DFT results

We ran r²SCAN on a Bi$_{\mathrm{In}}$ center in bixbyite indium oxide (charge state 0, at the In site coordinated by 6 O at 2.13–2.23 Å) (remark: such values missed their lab check, which had only other elements) and found that its ΔE$_B$(In 3d) relative to the perfect crystal (initial state, mean of 6 atoms 3.4 Å from the defect centre) is 0.04 eV, its initial-state In 3d BE shift vs. pristine bulk (one atom, 3.9 Å from defect center) is 0.02 eV and its initial-state In 3d BE shift vs. pristine bulk (one atom, 5.1 Å from defect center) is -0.05 eV.